Relaxed structures from a DFT study of Hf on Si's site near the interface of HfO2 on Si(001)

They can include metastable forms and reference structures, such as a clean host or a free molecule. Learned potentials proposed many of the starting structures, and made any amorphous part.

A periodic cell (H4Hf40O90Si103), relaxed in r2SCAN:
237
Lattice="10.8885 0 0 0 10.8885 0 -0.3885 -0.5417 31.6355" pbc="T T T"
O 1.265 4.227 0.258
Si 0.464 10.451 0.305
Si 2.451 3.121 0.587
Si 0.053 5.279 0.645
Si 7.818 8.485 0.569
Si 7.504 3.419 0.698
Si 5.866 5.152 0.711
Si 2.646 8.313 0.684
Si 5.569 0.097 0.754
O 6.952 9.955 0.85
Si 9.796 9.296 1.565
Si 1.282 1.357 1.696
Si 9.38 4.118 1.942
Si 4.028 4.22 1.935
Si 1.264 6.857 1.93
Si 6.586 1.777 2.01
Si 6.754 6.893 1.982
Si 4.072 9.598 1.986
Hf 7.919 10.626 2.791
Si 2.601 0.072 3.218
Si 10.727 2.614 3.168
Si 2.627 5.51 3.276
Si 8.094 5.516 3.342
Si 10.793 8.139 3.316
Si 5.197 2.88 3.441
Si 5.34 8.179 3.368
Si 9.318 1.277 4.522
Si 1.221 4.05 4.517
Si 1.235 9.59 4.605
Si 3.909 1.378 4.676
Si 6.683 4.173 4.698
Si 3.937 6.838 4.683
Si 9.431 6.833 4.707
Si 6.685 9.496 4.771
Si 10.717 0.03 5.949
Si 8.052 2.704 5.935
Si 5.29 0.013 6.014
Si 2.54 2.744 5.986
Si 10.795 5.409 5.96
Si 2.566 8.212 5.99
Si 5.304 5.494 6.051
Si 8.049 8.148 6.073
Si 1.185 1.368 7.328
Si 6.675 1.378 7.337
Si 9.395 4.069 7.305
Si 1.229 6.801 7.341
Si 3.925 4.089 7.355
Si 6.673 6.82 7.408
Si 3.929 9.545 7.358
Si 9.406 9.547 7.365
Si 2.554 0.013 8.674
Si 8.015 0.002 8.712
Si 5.295 2.716 8.701
Si 10.734 2.729 8.688
Si 2.578 5.449 8.725
Si 8.045 5.424 8.679
Si 5.285 8.183 8.714
Si 10.739 8.153 8.705
Si 3.902 1.35 10.047
Si 9.382 1.376 10.05
Si 6.677 4.095 10.027
Si 1.229 9.524 10.033
Si 1.198 4.072 10.071
Si 3.955 6.805 10.077
Si 9.376 6.778 10.062
Si 6.629 9.531 10.074
Si -0.122 0.011 11.371
Si 5.237 -0.01 11.418
Si 2.555 2.7 11.428
Si 8.03 2.759 11.385
Si 5.32 5.418 11.411
Si 10.736 5.429 11.44
Si 7.96 8.106 11.396
Si 2.577 8.171 11.401
Si 9.364 9.514 12.615
Si 6.588 1.446 12.66
Si 1.202 1.342 12.819
Si 3.948 4.054 12.754
Si 9.374 4.075 12.82
Si 6.633 6.745 12.837
Si 1.253 6.788 12.753
Si 3.893 9.503 12.818
Si 7.988 0.057 13.828
Si 10.695 8.161 13.977
Si 2.653 5.429 14.12
Si 2.545 -0.017 14.212
Si -0.124 2.737 14.192
Si 5.274 2.71 14.158
Si 7.999 5.376 14.228
Si 5.22 8.094 14.165
Si 6.683 9.603 15.162
Si 9.234 1.333 15.318
Si 9.473 6.771 15.419
Si 1.126 9.428 15.444
Si 1.314 4.101 15.531
Si 3.962 1.312 15.581
Si 6.599 4.026 15.629
Si 3.922 6.736 15.664
Si 8.104 8.334 16.429
Si 10.317 10.599 16.546
Si 0.34 5.876 16.721
Si 1.979 7.629 16.677
Si 5.548 -0.014 16.753
Si 7.675 2.291 16.813
Si 2.906 2.966 16.9
Si 5.136 5.2 17.107
O 9.172 9.48 17.193
O 6.964 7.633 17.314
O 6.627 1.104 17.352
O 4.025 4.016 17.601
O 10.562 0.428 18.011
H 8.372 2.834 18.005
O 4.986 9.876 17.952
H 2.131 8.061 18.083
O -0.02 5.418 18.229
O 2.352 2.327 18.306
O 5.731 5.752 18.534
Hf 5.952 7.986 19.012
Hf 9.202 10.211 19.28
Hf 0.962 1.375 19.433
O 7.692 8.965 19.383
O 3.879 7.859 19.547
O 1.637 10.269 19.508
Hf 3.639 9.965 19.668
O 10.547 2.821 19.762
O 8.539 6.135 19.808
O 8.055 0.875 19.851
O 4.28 1.032 19.91
Hf 10.075 4.841 19.939
O 5.933 2.986 19.984
Hf 3.896 3.145 20.13
O 10.093 8.715 20.26
O 2.438 4.527 20.446
Hf 6.792 4.941 20.396
O 8.461 3.753 20.606
O 5.453 9.703 20.588
Hf 6.208 0.886 20.724
O 6.488 7.126 20.738
O 10.455 0.353 20.763
O 2.042 1.934 21.046
O 4.775 5.032 21
Hf 3.293 6.578 21.088
Hf 8.365 7.825 21.141
Hf 9.174 1.993 21.339
Hf 0.821 9.542 21.434
O 0.313 5.243 21.511
O 1.479 7.61 21.538
O 2.91 10.044 21.604
O 7.594 9.861 21.855
O 7.279 1.924 22.129
O 4.008 2.852 22.183
Hf 1.625 3.767 22.242
O 4.372 7.631 22.281
O 6.861 4.925 22.442
O 9.098 6.304 22.375
O -0.265 2.793 22.534
O 5.225 0.454 22.6
Hf 3.188 0.857 22.682
Hf 5.667 9.064 22.688
O 10.126 8.688 22.801
O 2.999 5.387 22.891
Hf 0.122 6.722 22.961
O 1.003 -0.322 23.249
Hf 4.986 4.48 23.164
O 7.382 7.932 23.229
O 9.162 0.75 23.381
O 2.002 2.211 23.641
Hf 8.582 9.722 23.678
Hf 6.78 1.47 24.041
O 0.82 4.991 24.017
Hf 7.791 5.97 23.973
Hf 0.173 1.438 24.054
O 5.998 3.224 24.317
O 1.603 7.67 24.295
O 3.269 -0.262 24.433
O 6.62 10.336 24.402
O 5.67 5.955 24.459
O 4.919 8.554 24.68
O 9.886 6.605 24.794
Hf 2.581 5.921 24.891
O 3.63 4.169 25.061
O 8.497 4.378 25.169
Hf 1.614 9.541 25.167
O 0.21 2.813 25.511
O 5.107 1.339 25.569
O 7.963 1.491 25.738
Hf 10.457 4.746 25.725
O 8.812 9.573 25.666
O 0.705 0.364 25.761
O 7.595 6.984 25.819
Hf 4.783 10.261 25.795
Hf 5.61 7.216 26.027
Hf 4.313 2.949 26.424
O 3.606 6.768 26.447
O 1.362 5.562 26.483
Hf 9.367 7.721 26.514
O 0.303 8.671 26.632
O 3.051 9.415 26.673
Hf 7.74 3.274 26.826
O 5.875 4.148 26.861
O 6.175 9.165 26.957
Hf 7.986 -0.127 27.246
Hf 0.441 1.787 27.332
O 9.727 3.343 27.327
O 2.454 2.642 27.357
O 9.871 5.951 27.479
O 9.794 0.441 27.831
O 4.449 0.298 27.932
O 7.103 1.702 28.005
Hf 2.231 6.542 28.039
O 6.017 6.705 28.072
O 8.871 8.824 28.177
O 1.404 0.158 28.482
O 3.605 5.215 28.642
Hf -0.113 9.652 28.617
Hf 3.047 9.842 28.618
O 7.773 4.34 28.713
O 4.707 2.921 28.783
Hf 5.773 4.857 28.861
O 1.617 8.351 28.858
Hf 10.029 4.576 29.007
Hf 6.347 8.48 29.033
O 6.96 -0.468 29.079
O 0.465 2.902 29.09
Hf 2.44 3.549 29.187
O 1.139 5.285 29.161
Hf 5.634 1.121 29.267
O 4.439 8.632 29.379
O 10.331 10.153 30.475
O 7.237 7.679 30.631
O 2.776 2.383 30.767
O 5.338 5.014 30.779
O 4.887 0.108 30.884
H 7.278 2.398 30.891
O 9.789 5.128 30.9
H 2.943 6.985 31.253
O 1.413 9 31.604

A periodic cell (H4Hf40O90Si103, charge -2, net moment 2 μB), relaxed in r2SCAN:
237
Lattice="10.8885 0 0 0 10.8885 0 -0.3885 -0.5417 31.6355" pbc="T T T"
O 1.602 9.423 0.038
O 1.199 4.14 0.277
Si 7.627 8.297 0.287
Si 0.301 10.397 0.329
Si 5.288 10.658 0.353
Si 2.417 3.066 0.561
Si 7.413 3.291 0.626
Si 5.785 5.056 0.702
Si -0.003 5.193 0.668
Si 2.492 8.206 0.702
Si 9.472 9.27 1.427
Si 6.37 1.449 1.584
Si 1.236 1.287 1.684
Si 9.292 4.014 1.909
Si 3.969 4.136 1.947
Si 6.692 6.822 1.914
Si 3.973 9.486 1.946
Si 1.157 6.771 1.978
Hf 8.048 -0.026 2.925
Si 2.561 0.012 3.195
Si 10.715 2.585 3.157
Si 10.617 8.16 3.205
Si 5.222 2.656 3.26
Si 2.595 5.465 3.294
Si 8.052 5.465 3.29
Si 5.325 8.137 3.305
Si 1.191 4.015 4.528
Si 1.152 9.533 4.539
Si 3.898 1.307 4.638
Si 6.646 4.043 4.578
Si 9.402 1.341 4.672
Si 3.93 6.81 4.655
Si 9.372 6.805 4.665
Si 6.669 9.496 4.668
Si 10.756 5.398 5.941
Si 2.524 8.178 5.946
Si 5.277 -0.046 5.988
Si 10.743 -0.025 5.995
Si 2.537 2.691 5.96
Si 8.021 2.717 5.971
Si 5.291 5.405 5.974
Si 7.995 8.136 6.021
Si 1.205 1.329 7.349
Si 6.646 1.337 7.329
Si 3.912 4.05 7.334
Si 9.372 4.077 7.326
Si 1.207 6.773 7.326
Si 3.895 9.509 7.335
Si 6.65 6.765 7.354
Si 9.371 9.499 7.357
Si 2.563 -0.021 8.695
Si 7.999 -0.027 8.705
Si 5.284 2.688 8.695
Si 10.724 2.704 8.678
Si 2.565 5.42 8.706
Si 8.029 5.429 8.689
Si 5.261 8.132 8.675
Si 10.725 8.128 8.701
Si 9.37 1.351 10.045
Si 6.666 4.078 10.023
Si 1.215 9.5 10.04
Si 3.904 1.326 10.06
Si 1.189 4.049 10.067
Si 3.94 6.776 10.07
Si 9.37 6.767 10.078
Si 6.609 9.492 10.052
Si -0.132 -0.007 11.37
Si 5.242 -0.035 11.414
Si 2.55 2.681 11.425
Si 8.024 2.745 11.378
Si 5.312 5.399 11.407
Si 10.739 5.414 11.44
Si 2.571 8.146 11.4
Si 7.955 8.101 11.394
Si 9.358 9.503 12.626
Si 6.588 1.429 12.661
Si 1.198 1.325 12.82
Si 3.949 4.031 12.755
Si 9.376 4.061 12.82
Si 6.633 6.732 12.833
Si 1.262 6.763 12.769
Si 3.891 9.487 12.818
Si 7.995 0.054 13.82
Si 10.698 8.148 13.959
Si 5.276 2.693 14.146
Si 2.666 5.41 14.111
Si 2.546 -0.028 14.206
Si -0.117 2.728 14.188
Si 8.005 5.373 14.218
Si 5.228 8.084 14.16
Si 6.685 9.608 15.158
Si 9.236 1.329 15.315
Si 9.481 6.774 15.414
Si 1.116 9.422 15.434
Si 1.324 4.101 15.532
Si 3.967 1.305 15.581
Si 6.598 4.023 15.614
Si 3.933 6.719 15.656
Si 8.12 8.349 16.413
Si 10.325 -0.284 16.54
Si 1.989 7.622 16.649
Si 5.561 -0.008 16.746
Si 0.348 5.88 16.707
Si 7.681 2.296 16.788
Si 2.922 2.973 16.892
Si 5.154 5.202 17.102
O 9.18 9.491 17.204
O 6.999 7.645 17.326
O 6.635 1.114 17.351
O 4.047 4.014 17.61
O 10.589 0.43 18.014
H 8.378 2.847 17.979
O 5.014 9.888 17.966
H 2.173 8.066 18.051
O -0.02 5.426 18.223
O 2.363 2.344 18.307
O 5.751 5.759 18.533
Hf 5.978 8.006 19.005
Hf 9.218 10.237 19.289
Hf 0.982 1.401 19.436
O 7.709 8.99 19.401
O 1.671 10.303 19.533
O 3.911 7.898 19.567
Hf 3.677 10.003 19.685
O 10.567 2.846 19.773
O 8.572 6.16 19.842
O 8.075 0.904 19.88
O 4.309 1.074 19.922
Hf 10.109 4.867 19.95
O 5.958 3.019 20.025
Hf 3.915 3.183 20.14
O 10.106 8.755 20.296
Hf 6.821 4.971 20.419
O 2.467 4.574 20.457
O 8.491 3.78 20.628
O 5.484 9.752 20.618
O 6.511 7.143 20.736
O 10.479 0.387 20.773
Hf 6.231 0.933 20.759
O 4.804 5.077 21.024
O 2.065 1.98 21.052
Hf 3.332 6.631 21.115
Hf 8.374 7.86 21.164
Hf 9.203 2.021 21.363
O 0.341 5.288 21.529
Hf 0.853 9.593 21.459
O 1.512 7.657 21.553
O 2.947 10.079 21.622
O 7.633 9.895 21.878
O 7.312 1.955 22.18
O 4.019 2.908 22.197
Hf 1.664 3.819 22.259
O 4.416 7.678 22.312
O 9.137 6.357 22.41
O -0.233 2.841 22.544
O 6.895 4.946 22.473
O 5.24 0.503 22.625
Hf 3.199 0.894 22.707
Hf 5.699 9.128 22.728
O 10.186 8.747 22.849
O 3.023 5.448 22.91
Hf 0.162 6.775 22.983
O 1.063 -0.226 23.243
Hf 5.003 4.541 23.186
O 7.412 7.965 23.237
O 9.215 0.784 23.406
O 2.038 2.278 23.664
Hf 8.617 9.766 23.709
Hf 7.841 6.002 24.006
Hf 0.207 1.504 24.076
Hf 6.796 1.504 24.1
O 0.858 5.053 24.05
O 1.644 7.743 24.309
O 5.939 3.243 24.368
O 6.668 10.374 24.398
O 3.306 -0.213 24.46
O 5.738 5.993 24.488
O 4.967 8.613 24.719
O 9.94 6.662 24.83
Hf 2.608 6.008 24.937
O 3.666 4.264 25.072
O 8.548 4.424 25.238
Hf 1.65 9.6 25.22
O 0.256 2.885 25.53
O 5.151 1.345 25.616
O 8.815 9.625 25.703
O 0.737 0.433 25.774
O 7.987 1.527 25.781
Hf 10.532 4.83 25.775
O 7.661 7.053 25.818
Hf 4.763 10.287 25.876
Hf 5.683 7.271 26.054
Hf 4.407 3.026 26.384
O 3.678 6.859 26.438
O 1.431 5.694 26.552
Hf 9.412 7.781 26.556
O 0.322 8.756 26.638
O 3.032 9.509 26.735
Hf 7.839 3.279 26.9
O 5.982 4.159 26.907
O 6.191 9.182 27.041
Hf 8.009 -0.151 27.333
Hf 0.507 1.849 27.347
O 2.549 2.694 27.334
O 9.824 3.42 27.376
O 9.918 6.023 27.522
O 9.819 0.534 27.839
O 4.499 0.29 27.935
O 7.107 1.671 28.06
Hf 2.459 6.705 28.13
O 6.116 6.71 28.05
O 8.929 8.921 28.198
O 1.452 0.239 28.498
O 3.745 5.229 28.564
Hf -0.066 9.737 28.633
O 4.774 2.924 28.806
O 7.854 4.319 28.762
Hf 3.084 9.927 28.791
Hf 5.897 4.893 28.903
O 1.583 8.466 28.924
Hf 10.196 4.666 29.035
O 0.591 2.992 29.087
O 4.195 8.234 29.06
Hf 2.572 3.611 29.161
O 1.297 5.388 29.195
Hf 6.201 8.437 29.152
O 6.904 10.378 29.189
Hf 5.632 1.126 29.297
O 7.31 7.229 30.379
O 4.31 -0.254 30.499
O 10.317 10.241 30.473
O 2.802 2.418 30.76
H 7.27 2.492 30.773
O 5.232 4.949 30.779
O 9.821 5.139 30.913
H 2.786 6.92 31.237
O 6.032 8.952 31.504

A periodic cell (H4Hf40O90Si103, charge -1, net moment 1 μB), relaxed in r2SCAN:
237
Lattice="10.8885 0 0 0 10.8885 0 -0.3885 -0.5417 31.6355" pbc="T T T"
O 1.267 4.228 0.26
Si 0.464 10.448 0.309
Si 2.451 3.121 0.596
Si 0.054 5.279 0.65
Si 7.814 8.489 0.577
Si 7.503 3.413 0.713
Si 5.869 5.15 0.717
Si 2.647 8.314 0.698
Si 5.575 0.1 0.767
O 6.957 9.96 0.862
Si 9.796 9.289 1.568
Si 1.281 1.355 1.704
Si 4.029 4.221 1.943
Si 1.265 6.856 1.941
Si 6.584 1.774 2.029
Si 9.381 4.12 1.952
Si 6.753 6.894 1.99
Si 4.074 9.601 1.998
Hf 7.934 10.63 2.812
Si 2.602 0.074 3.232
Si 10.73 2.616 3.181
Si 2.629 5.51 3.289
Si 10.794 8.14 3.327
Si 8.095 5.519 3.354
Si 5.341 8.18 3.38
Si 5.197 2.884 3.457
Si 9.322 1.282 4.543
Si 1.224 4.051 4.534
Si 1.235 9.591 4.62
Si 3.909 1.381 4.694
Si 6.684 4.176 4.715
Si 3.94 6.839 4.699
Si 9.432 6.834 4.723
Si 6.689 9.498 4.783
Si 5.292 0.015 6.03
Si 10.719 0.03 5.969
Si 2.54 2.745 6.007
Si 8.053 2.709 5.955
Si 10.798 5.41 5.978
Si 2.568 8.214 6.008
Si 5.306 5.497 6.071
Si 8.051 8.15 6.091
Si 9.399 4.071 7.327
Si 1.185 1.368 7.351
Si 6.676 1.378 7.357
Si 3.928 4.092 7.376
Si 1.231 6.802 7.361
Si 6.677 6.823 7.43
Si 3.932 9.546 7.377
Si 9.408 9.549 7.387
Si 2.556 0.012 8.694
Si 8.016 0.004 8.732
Si 5.297 2.717 8.72
Si 10.735 2.729 8.711
Si 8.051 5.428 8.699
Si 2.58 5.451 8.745
Si 5.288 8.185 8.735
Si 10.742 8.154 8.725
Si 6.68 4.098 10.044
Si 3.903 1.349 10.066
Si 9.382 1.377 10.072
Si 1.2 4.075 10.092
Si 3.957 6.806 10.099
Si 9.382 6.779 10.087
Si 1.23 9.524 10.056
Si 6.631 9.534 10.096
Si -0.123 0.01 11.384
Si 5.237 -0.007 11.431
Si 2.557 2.7 11.441
Si 8.03 2.762 11.399
Si 5.324 5.418 11.424
Si 7.966 8.109 11.409
Si 2.578 8.168 11.418
Si 10.744 5.433 11.458
Si 9.368 9.513 12.632
Si 6.584 1.451 12.672
Si 1.202 1.341 12.83
Si 3.958 4.047 12.765
Si 9.38 4.076 12.832
Si 6.64 6.745 12.848
Si 1.268 6.779 12.778
Si 3.895 9.504 12.831
Si 7.989 0.061 13.813
Si 10.7 8.156 13.966
Si 2.667 5.42 14.117
Si 2.544 -0.017 14.212
Si -0.12 2.737 14.195
Si 5.274 2.705 14.159
Si 8.004 5.377 14.229
Si 5.224 8.091 14.165
Si 6.681 9.615 15.153
Si 9.225 1.335 15.31
Si 9.482 6.776 15.413
Si 1.119 9.429 15.434
Si 1.322 4.107 15.532
Si 3.963 1.31 15.584
Si 6.598 4.023 15.624
Si 3.93 6.727 15.662
Si 8.108 8.341 16.398
Si 10.314 10.602 16.517
Si 5.552 -0.012 16.74
Si 0.348 5.887 16.7
Si 1.985 7.631 16.651
Si 7.671 2.289 16.796
Si 2.912 2.972 16.889
Si 5.143 5.195 17.094
O 9.171 9.485 17.184
O 6.984 7.634 17.307
O 6.623 1.107 17.358
O 4.035 4.011 17.62
O 10.571 0.426 17.994
H 8.372 2.835 17.985
O 4.996 9.873 17.951
H 2.156 8.079 18.052
O -0.022 5.422 18.213
O 2.362 2.337 18.31
O 5.745 5.752 18.525
Hf 5.958 7.987 18.982
Hf 9.204 10.209 19.253
Hf 0.961 1.371 19.407
O 7.69 8.969 19.383
O 3.884 7.858 19.544
O 1.64 10.27 19.504
Hf 3.643 9.961 19.65
O 8.057 0.87 19.843
O 10.551 2.821 19.755
O 8.544 6.142 19.808
O 4.272 1.034 19.91
Hf 10.08 4.843 19.913
O 5.926 2.985 19.981
Hf 3.886 3.148 20.086
O 10.092 8.718 20.25
O 2.433 4.531 20.434
Hf 6.789 4.949 20.374
O 8.458 3.754 20.578
O 5.448 9.713 20.588
Hf 6.207 0.897 20.709
O 6.487 7.131 20.726
O 10.456 0.354 20.75
O 2.034 1.935 21.033
O 4.772 5.038 20.983
Hf 3.294 6.579 21.072
Hf 8.363 7.826 21.127
Hf 9.177 1.998 21.313
Hf 0.82 9.545 21.419
O 0.307 5.24 21.5
O 1.475 7.61 21.53
O 2.909 10.046 21.596
O 7.588 9.861 21.858
O 7.286 1.929 22.115
O 3.995 2.863 22.161
Hf 1.626 3.763 22.223
O 4.371 7.628 22.275
O 6.856 4.93 22.427
O 9.094 6.305 22.375
O -0.269 2.789 22.526
O 5.23 0.471 22.593
Hf 3.193 0.867 22.655
Hf 5.664 9.065 22.672
O 10.119 8.684 22.793
O 2.996 5.385 22.882
Hf 0.119 6.719 22.949
Hf 4.983 4.478 23.141
O 0.992 -0.33 23.245
O 7.374 7.929 23.226
O 9.155 0.747 23.386
O 2 2.206 23.629
Hf 8.579 9.717 23.669
Hf 0.171 1.436 24.041
Hf 6.783 1.469 24.023
O 0.817 4.99 24.01
Hf 7.784 5.968 23.962
O 5.993 3.219 24.293
O 1.601 7.666 24.29
O 3.269 -0.261 24.416
O 6.609 10.337 24.398
O 5.662 5.948 24.453
O 4.915 8.549 24.673
O 9.884 6.603 24.79
Hf 2.578 5.915 24.88
O 3.624 4.162 25.058
Hf 1.613 9.544 25.149
O 8.492 4.375 25.165
O 0.205 2.811 25.502
O 5.105 1.343 25.569
O 7.954 1.489 25.737
Hf 10.453 4.745 25.717
O 8.8 9.569 25.661
O 0.706 0.366 25.755
O 7.591 6.98 25.815
Hf 4.783 10.261 25.778
Hf 5.605 7.213 26.018
Hf 4.305 2.945 26.421
O 3.602 6.762 26.443
O 1.359 5.556 26.476
Hf 9.364 7.72 26.506
O 0.297 8.675 26.62
O 3.05 9.415 26.658
Hf 7.737 3.269 26.821
O 5.872 4.14 26.857
O 6.167 9.163 26.952
Hf 7.979 -0.13 27.239
Hf 0.436 1.784 27.323
O 9.725 3.341 27.322
O 2.448 2.638 27.357
O 9.868 5.949 27.475
O 9.79 0.437 27.825
O 4.444 0.298 27.933
O 7.104 1.701 28.009
Hf 2.228 6.536 28.032
O 6.011 6.7 28.069
O 8.87 8.819 28.173
O 1.4 0.154 28.474
O 3.601 5.21 28.643
Hf -0.118 9.648 28.612
Hf 3.042 9.839 28.599
O 7.771 4.339 28.71
O 4.703 2.917 28.784
O 1.611 8.345 28.846
Hf 5.768 4.851 28.861
Hf 10.024 4.573 29.004
Hf 6.339 8.476 29.031
O 6.956 -0.473 29.072
O 0.459 2.897 29.087
Hf 2.433 3.543 29.189
O 1.136 5.28 29.156
Hf 5.632 1.117 29.269
O 4.43 8.632 29.372
O 10.336 10.146 30.473
O 7.221 7.688 30.637
O 2.772 2.382 30.77
O 5.347 5.006 30.78
O 4.901 0.108 30.892
H 7.27 2.39 30.905
O 9.794 5.122 30.899
H 2.946 6.987 31.266
O 1.413 8.996 31.608

A periodic cell (H4Hf40O90Si103, charge -4), relaxed in r2SCAN:
237
Lattice="10.8885 0 0 0 10.8885 0 -0.3885 -0.5417 31.6355" pbc="T T T"
O 1.274 4.229 0.265
Si 5.549 0.099 0.353
Si 0.43 10.507 0.353
Si 7.782 8.515 0.477
Si 2.469 3.136 0.608
Si 7.501 3.508 0.681
Si 5.838 5.219 0.706
Si 0.09 5.311 0.665
Si 2.655 8.399 0.735
O 6.954 10 0.664
Si 9.697 9.367 1.553
Si 1.275 1.404 1.736
Si 6.517 1.82 1.859
Si 9.374 4.177 1.946
Si 1.274 6.907 1.945
Si 4.137 9.741 1.93
Si 4.023 4.264 1.959
Si 6.747 6.966 1.967
Hf 7.713 10.687 2.679
Si 2.623 0.121 3.222
Si 10.693 2.649 3.188
Si 2.618 5.552 3.3
Si 8.08 5.577 3.336
Si 10.757 8.199 3.277
Si 5.338 8.266 3.344
Si 5.224 2.89 3.414
Si 9.243 1.239 4.441
Si 1.197 4.089 4.536
Si 1.224 9.629 4.588
Si 3.913 1.431 4.689
Si 6.686 4.2 4.686
Si 3.943 6.905 4.674
Si 9.418 6.894 4.706
Si 6.668 9.567 4.781
Si 10.693 0.082 5.924
Si 8.055 2.712 5.912
Si 5.267 0.05 6.045
Si 2.532 2.788 6.003
Si 5.307 5.538 6.041
Si 10.773 5.457 5.973
Si 2.55 8.252 5.994
Si 8.035 8.209 6.076
Si 1.167 1.396 7.336
Si 9.377 4.091 7.309
Si 6.667 1.419 7.353
Si 3.923 4.14 7.367
Si 1.218 6.84 7.359
Si 6.671 6.862 7.417
Si 3.904 9.581 7.385
Si 9.405 9.595 7.375
Si 2.529 0.044 8.699
Si 8.006 0.04 8.728
Si 5.287 2.755 8.716
Si 10.722 2.761 8.703
Si 2.571 5.488 8.745
Si 8.039 5.458 8.69
Si 5.275 8.215 8.732
Si 10.728 8.192 8.724
Si 6.67 4.132 10.047
Si 3.891 1.38 10.064
Si 9.37 1.407 10.077
Si 1.191 4.104 10.092
Si 3.947 6.837 10.108
Si 9.374 6.806 10.088
Si 1.213 9.554 10.071
Si 6.622 9.565 10.098
Si 5.224 0.024 11.43
Si 10.746 0.037 11.393
Si 2.546 2.725 11.441
Si 8.017 2.792 11.401
Si 5.314 5.444 11.429
Si 7.957 8.137 11.408
Si 2.564 8.192 11.426
Si 10.741 5.462 11.461
Si 9.355 9.535 12.648
Si 6.571 1.478 12.677
Si 1.191 1.363 12.837
Si 3.955 4.061 12.77
Si 9.375 4.101 12.838
Si 1.27 6.793 12.798
Si 3.884 9.529 12.839
Si 6.636 6.77 12.854
Si 7.974 0.085 13.804
Si 10.69 8.17 13.956
Si 2.67 5.431 14.114
Si 2.527 0.002 14.214
Si 5.262 2.718 14.158
Si -0.128 2.758 14.199
Si 7.999 5.401 14.227
Si 5.215 8.109 14.163
Si 6.666 9.643 15.149
Si 9.211 1.35 15.31
Si 9.481 6.798 15.414
Si 1.094 9.445 15.431
Si 1.323 4.13 15.536
Si 3.956 1.319 15.589
Si 6.589 4.039 15.617
Si 3.932 6.728 15.665
Si 8.094 8.36 16.375
Si 10.292 -0.277 16.508
Si 1.982 7.644 16.626
Si 5.546 0 16.738
Si 0.346 5.908 16.692
Si 7.658 2.304 16.779
Si 2.908 2.983 16.883
Si 5.143 5.2 17.093
O 9.149 9.498 17.188
O 6.982 7.642 17.301
O 6.61 1.127 17.358
O 4.038 4.012 17.627
O 10.566 0.416 17.999
H 8.357 2.852 17.972
H 2.19 8.116 18.017
O 5.004 9.878 17.958
O -0.04 5.419 18.203
O 2.355 2.341 18.308
O 5.751 5.747 18.532
Hf 5.971 7.97 18.984
Hf 9.198 10.201 19.261
Hf 0.962 1.363 19.404
O 7.696 8.946 19.396
O 1.653 10.27 19.512
O 3.9 7.858 19.557
Hf 3.661 9.959 19.656
O 10.544 2.806 19.755
O 8.545 6.119 19.829
O 8.042 0.853 19.878
O 4.277 1.036 19.92
Hf 10.082 4.825 19.906
O 5.931 2.978 20.022
Hf 3.884 3.146 20.093
O 10.09 8.715 20.265
O 2.44 4.533 20.432
Hf 6.797 4.937 20.411
O 8.462 3.734 20.602
O 5.461 9.719 20.609
O 6.493 7.112 20.739
O 10.456 0.346 20.752
Hf 6.197 0.904 20.756
O 2.029 1.932 21.032
O 4.778 5.04 21.002
Hf 3.306 6.588 21.091
Hf 8.36 7.82 21.157
Hf 9.176 1.98 21.339
Hf 0.828 9.542 21.428
O 0.306 5.231 21.494
O 1.48 7.602 21.522
O 2.918 10.03 21.599
O 7.615 9.822 21.874
O 7.298 1.904 22.187
O 3.979 2.865 22.16
Hf 1.633 3.758 22.225
O 4.382 7.627 22.305
O 9.098 6.292 22.396
O -0.266 2.781 22.531
O 6.864 4.872 22.468
O 5.216 0.461 22.615
Hf 3.181 0.843 22.679
Hf 5.683 9.067 22.719
O 10.148 8.677 22.815
O 2.986 5.39 22.876
Hf 0.123 6.707 22.956
O 1.025 -0.297 23.223
Hf 4.963 4.482 23.162
O 7.388 7.9 23.245
O 9.186 0.72 23.419
O 2.01 2.216 23.638
Hf 8.593 9.697 23.707
O 0.808 4.973 24.011
Hf 7.816 5.931 24.01
Hf 0.184 1.44 24.058
Hf 6.792 1.439 24.115
O 5.831 3.135 24.346
O 1.605 7.667 24.266
O 3.288 -0.261 24.439
O 6.65 10.319 24.367
O 5.726 5.912 24.483
O 4.963 8.547 24.715
O 9.906 6.582 24.813
Hf 2.556 5.925 24.895
O 3.624 4.193 25.026
O 8.508 4.341 25.248
Hf 1.606 9.524 25.185
O 0.23 2.81 25.522
O 5.172 1.255 25.688
O 8.766 9.541 25.699
O 0.721 0.37 25.751
O 7.966 1.465 25.801
Hf 10.496 4.75 25.761
O 7.639 6.971 25.829
Hf 4.705 10.214 25.884
Hf 5.659 7.19 26.058
Hf 4.403 2.975 26.339
O 3.653 6.756 26.36
O 1.397 5.592 26.513
Hf 9.404 7.71 26.556
O 0.291 8.697 26.563
O 2.97 9.425 26.703
O 5.978 4.073 26.892
Hf 7.837 3.202 26.971
O 6.127 9.095 27.019
Hf 8.011 -0.209 27.334
Hf 0.513 1.765 27.334
O 2.563 2.572 27.31
O 9.835 3.359 27.395
O 9.927 5.951 27.528
O 9.818 0.471 27.831
O 4.452 0.124 27.994
O 7.125 1.6 28.117
Hf 2.467 6.606 28.084
O 6.104 6.654 28.096
O 8.96 8.847 28.19
O 3.746 5.061 28.429
O 1.447 0.135 28.492
Hf -0.106 9.669 28.682
O 7.815 4.266 28.781
O 3.978 7.943 28.793
Hf 3.019 9.751 28.778
O 4.785 2.8 28.87
Hf 5.852 4.812 28.898
O 1.452 8.332 28.884
Hf 10.282 4.609 29.043
O 0.621 2.891 29.082
Hf 5.969 8.466 29.101
O 6.963 10.28 29.124
Hf 2.614 3.478 29.15
O 1.356 5.277 29.205
Hf 5.643 0.971 29.352
O 4.631 9.887 30.317
O 10.333 10.259 30.509
O 6.993 7.615 30.571
O 2.818 2.345 30.802
O 5.211 5.043 30.766
H 7.309 2.504 30.879
O 9.88 5.176 30.888
H 2.933 7.078 31.281
O 1.384 9.054 31.626
